Calculated properties

Within DFT-PBEsol, orthorhombic NiGe is found to have a formation energy per atom of -0.37 eV/atom.